Calculated properties

| formula | space group | case | method | remark | result |
|---|---|---|---|---|---|
| 4H-silicon carbide | P6₃mc, hexagonal | complex of beryllium incorporated on the silicon sublattice and fluorine incorporated on the carbon sublattice, 4H polytype, charge -1, on the C site with 4 Si at 1.89 Å and the Si site with 4 C at 1.89 to 1.90 Å, atom: Be with 3 C at 1.81 to 1.86 Å and 1 F at 1.93 Å, part of the defect | r2SCAN ΔSCF | such values missed their lab check, which had only other elements; functionals differ on Be's initial-state shifts | initial-state part of the Be 1s shift (relative to Be on Si's site at charge -2) 0.95 eV; final-state (screening) part of the Be 1s shift (relative to Be on Si's site at charge -2) 0.37 eV |
| a-InGaZnO₄ terminated by OH at an areal density of 6.9 nm⁻² | - | band of the bend of OH bonded to Ga and Hf (the higher in wavenumber of 2 such; one mode per cell) at the reacting site after the step O-HfCl3* + H2O → O-HfCl2(OH)* + HCl (earlier: HfCl4 binds at O-H and loses Cl as HCl), in-plane cell area of 1.2 nm² | rev-vdW-DF2 | not checked against measurements; one small patch, and a learned potential made the glass; other bonds also changed, which the equation doesn't show; the product may have lower forms | infrared intensity (per cell, field normal to the surface) 36 km/mol |
| ordered inverse spinel zinc orthostannate | P4₁22, tetragonal | fluorine interstitial | DD-RSH-CAM | the guest may have taken a host atom's site | distance from the F atom to its nearest neighbour, Sn (charge +3) 2.08 Å; distance from the F atom to its nearest neighbour, Sn (charge +2) 2.10 Å; distance from the F atom to its nearest neighbour, Zn (charge +1) 2.12 Å |
| ordered Mg₀.₅Zn₀.₅Se | P-4m2, tetragonal | silicon incorporated on the selenium sublattice, ordered phase of the alloy | DD-RSH-CAM | - | transition level above valence band (+2/0) 1.51 eV; transition level below conduction band (+2/0) 2.24 eV; transition level above valence band (0/-1) 2.28 eV; transition level below conduction band (0/-1) 1.47 eV; transition level above valence band (-1/-2) 3.40 eV; transition level below conduction band (-1/-2) 0.35 eV |
| bare Rh(111) slab | - | Cl atom (bonded to W) of intact adsorbed WOCl4, surface concentration Γ = 1.01 nm⁻² | r2SCAN ΔSCF on r2SCAN+rVV10 geometries | not checked against measurements; partly dissociated, with a bond stretched by over 18%; at best metastable, as a reacted form is lower | initial-state part of the Cl 2p3/2 shift (relative to Cl bonded to W in gaseous WOCl4, after adding the adsorbate-free surface's work function) -0.87 eV |
| monoclinic hafnia | - | complex of nitrogen incorporated on the oxygen sublattice and tantalum incorporated on the hafnium sublattice, O site with Hf coordination number 3 and average bond distance 2.08 Å, supercell moment 1 μB for charge +3, 0 μB for charge +2, metastable atomic arrangement for charge +2 | HISS | one charge is never the lowest (negative U); the pair isn't bound at some charges; such values missed their lab check | vertical emission energy if radiative (electron capture at charge +3) 2.81 eV; vertical photoionization energy (electron release from charge +2) 5.60 eV |
| a single Zn adatom on monolayer 1T-PtS2 | - | - | HSE06+D3(BJ)//r2SCAN+rVV10 | the same calculation in r2SCAN+rVV10 missed its lab check on metal adatoms | adsorption energy from the free atom (negative if bound) -0.281 eV |
| the reaction HfH(NH)F* → Hf(NH)F* + H* on Hf/N-terminated HfN(100) | - | - | harmonic transition-state theory on r2SCAN+rVV10//rev-vdW-DF2 | the same calculation in rev-vdW-DF2 missed its lab check on barriers | log10 of the forward rate constant in s⁻¹ (200 °C) 5.0; log10 of the forward rate constant in s⁻¹ (300 °C) 6.4; log10 of the forward rate constant in s⁻¹ (400 °C) 7.3; log10 of the backward rate constant in s⁻¹ (300 °C, per site at unit coverages) 8.7 |
| adlayer of IrCp on Ir(100) | - | in-plane cell area 1.19 nm² | rev-vdW-DF2 | a forced packing, past saturation | work function (5.0 per nm²) 4.23 eV; mean Bader charge per adsorbate (5.0 per nm²) -0.05 e |
| Al₃Sc (scandium trialuminide) | Pm-3m, cubic | complex of a fluorine interstitial and the scandium vacancy | RPBE | not checked against measurements | formation energy relative to that of F's most stable site (extreme Al-rich limit, where a native defect costs no energy) 0.00 eV; formation energy relative to that of F's most stable site (extreme Sc-rich limit, where a native defect costs no energy) 1.82 eV; formation energy relative to that of F's most stable site (chemical potentials midway between their two extremes) 0.33 eV |
| clean monoclinic ZrO₂(-111) surface | - | F atom (bonded to B, and to Zr of the surface; one of 2 alike) of intact adsorbed BF3, surface concentration Γ = 0.75 nm⁻² | HSE06 ΔSCF on r2SCAN+rVV10 geometries | its lab check passed, but had no case like this | core-level F 1s binding energy (from the vacuum level of the adsorbate-free surface, calibrated to one measured line) 691.12 eV |
| InP (F-43m) with Sn on 3.12% of the P sites (6.1×10²⁰ cm⁻³) | - | periodic array of neutral dopants, at the undoped r2SCAN+rVV10 lattice, no spin-orbit coupling | r2SCAN meta-GGA | not checked against measurements; its carriers are neither clearly free nor bound | shift of the conduction band edge on doping (aligned at the host's cores) 0.068 eV; spectral weight kept by the conduction band edge 94 %; share of the conduction band edge on Sn 0.6 %; spin splitting of the conduction band edge (minority minus majority) 0.002 eV |
| bare GaP(110) | - | etch step *GaF + HF(g) → *GaF-F + H (on 1 P) (HF splitting its H-F bond; once the site has reacted with 1 HF), 1.25 nm² cell | rev-vdW-DF2//r2SCAN+rVV10 | not checked against measurements | adsorption energy before reaction (negative if bound) -0.92 eV |
| substitutional nitrogen (N_O) with additional fluorine near the a-Al₂O₃/a-InGaZnO₄ heterointerface | - | depth in a-InGaZnO₄ = 0.2 Å, relative to interface 1 | HISS | one site in one model; a metastable level in HSE06; the glass itself may hold the carrier; includes a wider rearrangement of the stack; its depth differs with its charge; the same calculation in HSE06 missed its lab check | transition level above valence band of amorphous InGaZnO4 (+3/+2) 3.20 eV |
| hexagonal boron nitride | - | complex of magnesium incorporated on the boron sublattice and silicon incorporated on the boron sublattice, at the measured lattice, charge +1, spin 1/2, about C1 symmetry, nucleus: Mg with 4 N at 1.92 to 2.19 Å, part of the defect, 2.0 Å from the atom with the most spin | HSE06 hybrid DFT | the isotropic part lacks core polarization | isotropic ²⁵Mg hyperfine coupling a 6.90 MHz; axial ²⁵Mg hyperfine coupling b (A∥ = a + 2b) -0.79 MHz |
| non-crystalline In-Ga oxide of metal composition In:Ga = 1:5 | - | Ga atom (bonded to 5 O; 2.74 Å from the defect) at interstitial H (charge +1; as a hydroxyl; nearest metals Ga at 2.5 Å, In at 2.6 Å, Ga at 2.6 Å, Ga at 2.7 Å and In at 2.8 Å) | r2SCAN meta-GGA | not checked against measurements; a learned potential made the glass; without the cell's charged background, about 0.2 eV higher per unit of positive charge; with the core hole its sign may differ | initial-state Ga 1s binding-energy shift (relative to its element's mean in the defect-free film) 0.27 eV; initial-state Ga 1s binding-energy shift (relative to the same atom without the defect) 0.03 eV |
| Mo (molybdenum) | Im-3m, cubic | Fe on Mo's site at the ⟨100⟩ edge dislocation, Burgers vector b = ⟨100⟩, ξ = ⟨011⟩, glide on (011), linear defect density of 1 per 8.9 Å | GGA-PBEsol | - | distance from Fe to its nearest atom (in the bulk) 2.70 Å; Löwdin charge of Fe (in the bulk) 0.49 e; Hirshfeld moment of Fe (in the bulk) 2.29 μB |
| bare hexagonal La2O3(0001) | - | Cl atom (bonded to Hf) of intact adsorbed HfCl4, coverage 0.83 per nm² | r2SCAN ΔSCF on r2SCAN+rVV10 geometries | not checked against measurements | initial-state part of the Cl 2p3/2 shift (relative to Cl bonded to Hf in gaseous HfCl4) -1.81 eV |
| N vacancy near the interface of Si₃N₄ on polar Al₀.₂₅Ga₀.₇₅N surfaces | - | Al₀.₂₅Ga₀.₇₅N(0001) metal face/a-Si₃N₄ interface 1, 1.5 Å into the Si₃N₄, mixed site with 1 Ga and 2 Si bonds | HSE06 hybrid DFT | one site in one model; the defect moves or rebonds away from this site | net spin moment (charge state +1) 0.00 μB; shortest distance across the vacancy, Si-Si (charge state +1) 2.47 Å |
| Nb | Im-3m | Li on Nb's site at the coherent twin boundary on (112), after sliding sideways from the ideal structure | r2SCAN meta-GGA | not checked against measurements; the reference site may not be converged | segregation energy (on the site nearest the fault plane, negative if bound) -0.138 eV |
| amorphous oxide with a metal composition of In:Ga:Zn = 1:1:4 | - | O atom (bonded to 2 In and 2 Zn; 2.57 Å from the defect) at an O vacancy holding two H (charge 0; as two H on metals; the missing O was bonded to 1 In, 1 Ga and 2 Zn; nearest metals Ga at 1.8 Å, Zn at 2.1 Å, In at 2.4 Å, Zn at 2.6 Å and Ga at 3.3 Å) | r2SCAN meta-GGA | not checked against measurements; a learned potential made the glass; with the core hole its sign may differ | initial-state O 1s binding-energy shift (relative to its element's mean in the defect-free film) 0.62 eV; initial-state O 1s binding-energy shift (relative to the same atom without the defect) -0.18 eV |
| V_Si near the interface of HfO₂/SiO₂ on Si₀.₇₅Ge₀.₂₅(001) strained to Si | - | 1.6 Å into the Si0.75Ge0.25 from interface 4, the lower (001) face of Si0.75Ge0.25 against SiO2, at a site bonded to 4 Si, Fermi level at the VBM of Si0.75Ge0.25, against Si | r2SCAN meta-GGA | one site in one model; the defect moves or rebonds away from this site; includes a wider rearrangement of the stack; not checked against measurements | formation energy (charge +1) 3.09 eV |
| AlN, layered hexagonal, buckling suppressed by constraint, cation-site dopants In (12.5%) and Gd (12.5%) | - | fully relaxed Al₃₆In₆Gd₆N₄₈ supercell, one special quasi-random structure | HSE06 on r2SCAN+rVV10 geometries | not checked against measurements | energy relative to the wurtzite phase 272.4 meV per formula unit |
| GaAs (gallium arsenide) | - | zirconium incorporated on the gallium sublattice, charge 0, spin 1/2, about D2 symmetry, nucleus: Zr with 4 As at 2.61 Å, part of the defect and with the most spin | HSE06 hybrid DFT | - | net spin on the atom (in its Voronoi cell) 0.736 electrons; net s spin on the atom (in its PAW sphere) 0.046 electrons; net p spin on the atom (in its PAW sphere) -0.003 electrons; net d spin on the atom (in its PAW sphere) 0.432 electrons |